Computed values

Q: What does BLYP give for CsHgTlCl6 [P312]?
A: The E<sub>form</sub> is -1.11 eV/atom.

Task: estimate the r2SCAN result for ScHfGa4 [F-43m].
Answer: E<sub>form</sub> -0.47 eV/atom

Task: estimate the SCAN result for LaScAg2Cd2As4 [P3m1] (remark: doubtful: it includes the strain energy of another functional's geometry).
Answer: E<sub>form</sub> -0.67 eV/atom

Q: What does mBEEF give for rhombohedral As2 Hg4 Sr1 [R-3m, No. 166]?
A: The E<sub>form</sub> is -0.21 eV/atom.